a-InGaZnO₄ (cooling rate 270 K/ps), O atom (bonded to 2 In, 1 Ga and 1 Zn; 3.50 Å from the defect) at interstitial H (charge -1; as a hydroxyl; nearest metals Zn at 2.2 Å, Zn at 2.3 Å, In at 2.5 Å, In at 2.6 Å and In at 2.7 Å) | r2SCAN (remark: such values missed their lab check; a learned potential made the glass; metals trap two of the electrons, and in HSE06 such forms are almost never as stable as charge +1; includes a lasting rearrangement of the glass) | C_Q (e²qQ/h) of ¹⁷O 3.68 MHz | EFG asymmetry parameter η 0.40
α-cristobalite SiO₂(101) surface with 4.9 single silanols/nm², etch step (*O)HfF3 + HF(g) + H2O(g) → *OH + HfF4(g) + H2O(g) (HF breaking the last Hf-O back bond, with H2O as the proton's relay; once the site has reacted with 2 HF; Hf in place of the reacting Si atom; the site also has a dative bond to *OH), supercell cross-section 1.63 nm² | HSE06-D3(BJ)//r²SCAN+rVV10 (remark: r2SCAN+rVV10 missed its lab check on barriers; a barrierless path may exist; a higher saddle may lie on the way; the reference surface relaxed to a lower form; the saddle covers only a later part of the step) | activation barrier with respect to the path's initial configuration 0.62 eV | transition-state energy minus the sum of the isolated reactant energies -0.67 eV | overall activation energy (maximum energy rise from any state to any later state, desorption included) 2.23 eV